1. reaction Ru(C6H6)* + O* → Ru(cyclo[CCHCHCHCHCH])* + OH* on Ru(10-15): harmonic transition-state theory on rev-vdW-DF2 (remark: this method missed its lab check on barriers; an adsorbate's ring lies on the surface, and has nearly left its metal) log10 of the reverse rate coefficient in s⁻¹ per surface site at 300 °C, for unit coverages of the reacting species 1.0
2. hydroxylated monoclinic HfO2(-111), with 2.3 terminal OH and 2.3 bridging OH per nm², band of the bend of OH bonded to two Hf (the higher in wavenumber of 2 such; one mode per cell) at the reacting site before the step O-H* + Ru(EtCp)(dmpd) → O-Ru(EtCp)* + Hdmpd (dmpd = 2,4-dimethylpentadienyl), 1.3 nm² cell: r2SCAN+rVV10 (remark: such values missed their lab check in r2SCAN+rVV10) band position (harmonic approximation) 1089 1/cm, ν̃_harm with H replaced by ²H 790 1/cm
3. the aqueous cleavage of the Si-O bond of SiF-O at a corner of the cube Si8O12, whose other corners bear H (a cluster model of SiO2) by HF2⁻, 3 further explicit waters, etchant at 1 mol/L, associative path: PBE0-D3(BJ)/SMD//B3LYP-D4 (remark: this method missed its lab check; the change with temperature is unreliable) log10 of the reaction rate per bond in 1/s from the Eyring equation at 80 °C with 1 M etchant 2.4
4. Si2H6(ads) → SiH3SiH2(ads) + H(ads) on Si-terminated IrSi(011), axes b < a < c, at an Si precoverage of 7.6 nm⁻², simulation cell of 1.57 nm² in the surface plane: rev-vdW-DF2 (remark: this method missed its lab check on clean surfaces' barriers; it binds differently on the clean surface) difference in gas-referenced transition-state energy between the covered and clean surfaces (covered − clean) -0.09 eV
5. a Ga vacancy near the interface of HfO2 on GaN(0001), 0.9 Å into the GaN from interface 1, the Ga face, (0001), of GaN against HfO2, at a site bonded to 3 N + 1 O: HSE06 (remark: one site in one model; the defect moves or rebonds away from this site; this method missed its lab check) A_iso(14N) of the atom with the highest spin population, q = +4 32.8 MHz
6. the gas-phase protolysis Al(CH3)3 + HBr → Al(CH3)2Br + CH4: ωB97X-D3(BJ) length of the new aluminum–bromine bond in the first reaction product 2.27 Å, Mayer bond order between the newly bonded Al and Br atoms in the first product 1.12, Hirshfeld partial charge on the Al atom of the first product 0.55 e, new H–C bond length in the second product 1.10 Å, H-C Mayer BO (bond formed, product 2) 1.00
7. amorphous In-Ga oxide (In:Ga = 3:1), In atom (bonded to 5 O; 3.76 Å from the defect) at interstitial H (charge -1; as H on metal; nearest metals In at 1.7 Å, In at 2.0 Å, In at 3.0 Å, In at 3.3 Å and In at 3.4 Å): r²SCAN (remark: such values missed their lab check, which had only other elements; a learned potential made the glass; usually not the lowest form at this charge) quadrupole coupling constant C_Q of ¹¹⁵In 202 MHz, EFG asymmetry parameter η 0.60
8. Mo (#229), C_i–P_Mo defect pair, 108-atom host supercell: r²SCAN (remark: not checked against measurements; the interaction reaches far, so further shells and periodic images may matter; only an order of magnitude, with no vibrational entropy) log₁₀ K_pair at 100 °C (dilute-limit equilibrium ratio of pair concentration to the product of isolated-solute concentrations, all per host atom) 12.6, log₁₀ K_pair at 400 °C (dilute-limit equilibrium ratio of pair concentration to the product of isolated-solute concentrations, all per host atom) 7.1
9. C diffusion along the coincidence interface between Rh (111) and the N-terminated (0001) face of WC-type TaN, commensurate 16:13 interface supercell, rotated 13.9°, TaN strained 1.5%/1.5%: RPBE (remark: the same calculation in r2SCAN missed its lab check; an idealized interface) Q along [-101] (formation + migration) 1.42 eV, Q along [1-21] (formation + migration) 1.42 eV, change in diffusion activation energy from bulk to boundary (direction of lowest activation energy) -0.12 eV, Q_gb − Q_v + E_seg (minimum over directions, E_seg < 0 for segregation) -0.49 eV
10. GaN, Ca_{Ga}-Cd_{Ga} associate, charge -1, spin 1/2, about Cs symmetry, nucleus: Ga with 4 N at 1.90 to 1.96 Å, 3.55 Å from the atom with the most spin, mean of 2 alike: DD-PBE0 on HSE06 geometries (remark: the isotropic part lacks core polarization) isotropic hyperfine parameter a(⁶⁹Ga) -10.3 MHz, ⁶⁹Ga anisotropic hyperfine parameter b (A∥ = a + 2b) 0.35 MHz
11. amorphous ZrO2 on an amorphous Al2O3 substrate, Al atom (bonded to 5 O at 1.76 to 2.22 Å; 2.4 Å from the defect's centre; 4.2 Å into the amorphous Al2O3 from the interface) at an O vacancy (charge +2; 3.0 Å into the amorphous Al2O3 from the interface) in a stack: HSE06 (remark: one small model of the interface; includes a wider rearrangement of the stack) q_Al (IAO, ground state) 1.34 e
12. CHCNH2(ads) → CHCNH(ads) + H(ads) on Al/Cu-terminated θ-CuAl2(101): r2SCAN+rVV10//rev-vdW-DF2 (remark: not checked against measurements) energy of reaction with all species adsorbed separately -0.04 eV
13. the gas-phase dissociation FeCp(NH2) → Fe(NH2) + Cp: CCSD(T)//ωB97X-D3(BJ) (remark: not checked against measurements; a ground state's spin is unsure) bond cleavage energy at 0 K 3.92 eV
14. gaseous HSCH2CH2SH, name: 1,2-ethanedithiol: binary-encounter-Bethe (BEB) theory on G0W0 levels//ωB97X-D3(BJ) (remark: not checked against measurements) total electron impact ionisation cross-section at 10 eV 0.167 Å², total electron impact ionisation cross-section at 12 eV 0.941 Å², total electron impact ionisation cross-section at 15 eV 2.73 Å², total electron impact ionisation cross-section at 20 eV 6.02 Å², total electron impact ionisation cross-section at 30 eV 10.5 Å², total electron impact ionisation cross-section at 50 eV 13.8 Å²
15. intergranular diffusion of Cl along the Σ9 (221)[1-10] symmetric tilt boundary in fcc Rh: r²SCAN (remark: this method missed its lab check) substitutional Cl energy relative to the most stable Cl site there 0.00 eV, ΔE(Cl_Rh–V_Rh) vs. the lowest-energy Cl configuration there 0.44 eV, relative energy of the Cl interstitial or interstitialcy, referenced to the most stable Cl state there 0.64 eV
16. interstitial Pt in amorphous InGaZnO4, charge q = +2, E_F − E_VBM = E_g/2, mean of the per-cell minimum-energy sites: PBEsol on r2SCAN geometries (remark: not checked against measurements; a learned potential made the glass) solution energy with bulk platinum as the reference state 0.05 eV, incorporation energy relative to an isolated Pt atom -6.36 eV